Calculated properties

LiTlSe2 (I-42d, tetragonal), (110) face, 10.5 Å film by vdW-DF3-opt1 (remark: doubtful: it includes the strain energy of another functional's geometry) => γ_surf 0.45 J/m²